| Crystal | Symmetry | System | Functional | Remark | Result |
|---|---|---|---|---|---|
| AlB$_3$N$_4$ | No. 44 | - | GLLB-SC | - | electron band mass 0.88 mₑ |
| MgCu2-type Pd$_2$Ba | - | cell parameters taken from BaRh$_2$ | DFT-LDA | doubtful | density of states within about 0.2 eV of the Fermi energy 0.193 states/eV per atom |